First-principles data

Crystal & Case & Method & Remark & Log10 of the rate constant of crossing the barrier in s⁻¹ (from the adsorbed state, 100 °C) & Log10 of the rate constant of crossing the barrier in s⁻¹ (from the adsorbed state, 200 °C) & Log10 of the rate constant of crossing the barrier in s⁻¹ (from the adsorbed state, 300 °C) & Log10 of the rate constant of crossing the barrier in s⁻¹ (from the adsorbed state, 400 °C) \\
\hline
(101)-oriented alpha-cristobalite SiO$_{2}$ with a silanol number of 4.9 OH/nm2 (all single silanols) & reaction Si-O-H* + LaCp3 → Si-O-La(C5H5)2* + CpH (next cycle's ligand exchange; following O-H* + SiCl4 → O-SiCl3* + HCl and then O-SiCl3* + H2O → O-SiCl2(OH)* + HCl and then O-SiCl2(OH)* + H2O → O-SiCl(OH)2* + HCl and then O-SiCl(OH)2* + H2O → O-Si(OH)3* + HCl; the grafted Si is bonded to one O of the surface), 1.63 nm² supercell & transition-state theory on r2SCAN+rVV10 & this method missed its lab check on barriers; the products lie above the transition state & 6.1 & 7.6 & 8.5 & 9.2 \\